At the r2SCAN+rVV10 with HSE06 band edges level, a film of trigonal Ag2BaS2(0001) on rhombohedral Bi2Te3(0001) shows a valence band offset of Ag2BaS2 with respect to Bi2Te3 of 0.270 eV and a conduction band offset of Ag2BaS2 with respect to Bi2Te3 of 1.99 eV.
At the r2SCAN+rVV10 level, a cubic ThRh3(110)/orthorhombic PdS2(001) stack (remark: this method failed a lab check: work of separation) shows a W_sep of 2.05 J/m^2.
At the r2SCAN+rVV10 with HSE06 band edges level, a cubic Ag(111)/orthorhombic SnWO4(010) Schottky contact (remark: this method failed a lab check: a barrier's change between two metals on one substrate) shows an Ec − EF at the interface of 0.223 eV and an EF − Ev at the interface of 1.55 eV.
According to r²SCAN, OsRu on an amorphous Al2O3 substrate (remark: a learned potential made the glass) has a work function of the metal surface exposed by separating the interface of 4.60 eV and an unrelaxed Wad of 1.72 J/m^2.
At the r2SCAN+rVV10 with HSE06 band edges level, an orthorhombic Nb3B4(001)/cubic CsPbCl3(110) Schottky contact (remark: this method failed a lab check: a barrier's change between two metals on one substrate) shows an EF − Ev at the interface of 0.632 eV.
At the r2SCAN+rVV10 level, a bilayer with arsenene on top of GeH shows a binding energy per unit area of 7.97 meV/Å², a separation between the two sheets of 2.76 Å and an interlayer dipole step of 0.0164 eV.
According to r2SCAN+rVV10 with HSE06 band edges, a hexagonal MoP(0001)/cubic CoAl2O4(111) Schottky contact (remark: this method failed a lab check: a barrier's change between two metals on one substrate) has an Ec − EF at the interface of 3.05 eV and an EF − Ev at the interface of 2.03 eV.
According to r2SCAN+rVV10, a cubic Mo(110)/trigonal CaMg2As2(0001) stack, coincidence cell 3 (remark: this method failed a lab check: work of separation) has a W_sep of 1.71 J/m^2.
According to r2SCAN+rVV10, a monoclinic ZrTe3(001)/orthorhombic YScO3(001) stack (remark: this method failed a lab check: work of separation) has a W_sep of 0.477 J/m^2.
According to r2SCAN+rVV10, Pt(001) on LiYF4(112) (scheelite structure) has a separation between the metal and substrate slabs of 1.97 Å.
According to r2SCAN+rVV10, a cubic CdF2(110)/cubic SrTiO3(110) stack, coincidence cell 2 has a W_sep of 1.48 J/m^2, a minimum distance across the interface d_min of 2.03 Å and a dipole potential step across the interface of -1.26 eV.
At the r2SCAN+rVV10 with HSE06 band edges level, a film of cubic BN(100) on cubic Si(100) shows a valence band offset of BN with respect to Si of -3.19 eV and a conduction band offset of BN with respect to Si of 1.49 eV.
According to r2SCAN+rVV10, Fm-3m Rh(111) on Fd-3m Ge(111) (remark: this method failed a lab check: work of separation) has a W_sep of 3.05 J/m^2.
At the r²SCAN level, TiB (Pnma) shows an E_f of -0.89 eV per atom. In experiments on it, the formation enthalpy is -160.25 kJ/mol, or -0.83044 eV/atom (298 K).
At the r2SCAN+rVV10 with HSE06 band edges level, WSeTe on PdSe2 (remark: this method failed a lab check: barrier for holes) shows a valence band offset of PdSe2 with respect to WSeTe of -1.18 eV.
At the r2SCAN+rVV10 level, a tetragonal MoO2(101)/cubic Pt(111) stack shows a W_sep of 2.64 J/m^2 and a minimum distance across the interface d_min of 2.22 Å.